First-principles data

tetragonal Ca2MgIn3Zn8 in P-4m2 by r²SCAN (remark: doubtful: the cell and its end members may not have kept one structure) -> energy of mixing from CaMg2Zn4 and CaIn2Zn4 in the I4/mmm structure -23.22 meV/atom
tetragonal CaMgInZn4 in I-4m2 by PET-MAD-S 1.6 (machine-learned potential) -> energy of mixing from CaMg2Zn4 and CaIn2Zn4 in the I4/mmm structure -34.11 meV/atom